Computed values

We ran r²SCAN on AuLa2Pt in P21/m and found that its L* is 73, its colour parameter a* is 8, its b* is 13 and its chroma (C*_ab) is 15. When HgBi2 in I4/mmm is calculated with r2SCAN+rVV10, the L* is 90, the colour parameter a* is -2, the b* is 8 and the chroma (C*_ab) is 8. When Rb4Au7Sn2 in R-3m is calculated with r²SCAN, the L* is 68, the colour parameter a* is -2, the b* is -12 and the chroma (C*_ab) is 12. When YAgGa5 in P4/mmm is calculated with r²SCAN, the L* is 87, the colour parameter a* is -1, the b* is 1 and the chroma (C*_ab) is 1. We ran r²SCAN on AlPt3Y3 in Cmcm and found that its L* is 80, its colour parameter a* is -4, its b* is 14 and its chroma (C*_ab) is 14. When SSbSc2 in R-3m is calculated with r²SCAN, the L* is 69, the colour parameter a* is -2, the b* is -2 and the chroma (C*_ab) is 3. We ran r²SCAN on Co2GaZn in P4/mmm and found that its L* is 77, its colour parameter a* is -2, its b* is 4 and its chroma (C*_ab) is 4. We ran r²SCAN on Ga5Mn2Nb in I4/mmm and found that its L* is 78, its colour parameter a* is 1, its b* is 1 and its chroma (C*_ab) is 1. We ran r²SCAN on Al3Cu2Sr in Cmcm and found that its L* is 81, its colour parameter a* is 0.00, its b* is -1 and its chroma (C*_ab) is 1. When WC-type NNb is calculated with r²SCAN, the L* is 72, the colour parameter a* is 0.00, the b* is -2 and the chroma (C*_ab) is 2. When Ru2Sn2Zn3 in Pnma is calculated with r²SCAN, the L* is 72, the colour parameter a* is -2, the b* is 0.00 and the chroma (C*_ab) is 2. We ran r²SCAN on GeP2S3Sc6 in C2/m and found that its L* is 66, its colour parameter a* is 0.00, its b* is 2 and its chroma (C*_ab) is 2.